Simulation summary

1. Br₂CdClNa [No. 11]: MACE-MPA-0 (machine-learned potential) lowest optical phonon at the zone centre (negative if imaginary) 38.67 cm⁻¹
2. N₃TaV₂ [No. 186]: DFT-PBEsol lowest optical phonon at the zone centre (negative if imaginary) 36.37 cm⁻¹
3. MgAl2GeN4 [I-42m]: DFT-PBEsol lowest optical phonon at the zone centre (negative if imaginary) 279.5 cm⁻¹, mean electronic relative permittivity 4.893, long-wavelength refractive index (mean over directions) 2.212, birefringence (extraordinary less ordinary index) 0.050
4. CaLi₂OS [No. 123]: SevenNet-l3i5 (machine-learned potential) lowest optical phonon at the zone centre (negative if imaginary) -112.1 cm⁻¹
5. AgCuNa₂Te₂ [No. 187]: PET-MAD-S 1.6+D3(BJ) (machine-learned potential) lowest optical phonon at the zone centre (negative if imaginary) -38.70 cm⁻¹
6. Ge₂Ir₂MgY [No. 164]: DFT-HSE06 lowest optical phonon at the zone centre (negative if imaginary) 81.87 cm⁻¹
7. MnAlH6 [R-3]: PET-OMat-S (machine-learned potential) lowest optical phonon at the zone centre (negative if imaginary) 219.2 cm⁻¹
8. O₆SSiSr [No. 149]: SevenNet-l3i5+D3(BJ) (machine-learned potential) lowest optical phonon at the zone centre (negative if imaginary) 127.3 cm⁻¹